Calculated properties

At the HSE06 level, SrCaGaSbO6 (space group I-4) (remark: doubtful: it includes the strain energy of another functional's geometry) shows an excess enthalpy over a mechanical mixture of I4/m Sr2GaSbO6 and I4/m Ca2GaSbO6 of 4.596 meV atom⁻¹.